[r²SCAN] Ba2 In6 Sn1 (P-3m1): energy of formation = -0.47 eV/atom
[r²SCAN] Cr1 Fe1 Ni2 (P4/mmm): energy of formation = -0.01 eV/atom
[r2SCAN+rVV10] S2 Sn1 Sr1 (Pmc21): energy of formation = -1.49 eV/atom
[r2SCAN+rVV10] Cl6 H1 Ir1 (C2/m): energy of formation = -0.56 eV/atom
[r2SCAN+U+rVV10] Fe1 O6 Pb1 Te2 (C2/c): energy of formation = -1.24 eV/atom
[r2SCAN+rVV10] Ba1 Ce1 Cl8 Na2 (P2/m): energy of formation = -2.37 eV/atom
[r²SCAN] Nb1 Ru2 Sc1 (P4/mmm): energy of formation = -0.57 eV/atom
[r2SCAN+rVV10] Br1 Cl2 I3 Rb6 (C2/m): energy of formation = -1.93 eV/atom
[r²SCAN] Mn5 Rh1 (Amm2): energy of formation = -0.18 eV/atom
[r²SCAN] Au4 Ba1 Ca1 Mg2 (R-3m): energy of formation = -0.70 eV/atom
[r²SCAN] Sr2Pd7ZnP3 (I-4m2): energy of formation = -0.81 eV/atom
[r²SCAN] Ag7 S1 Te3 (Cm): energy of formation = -0.06 eV/atom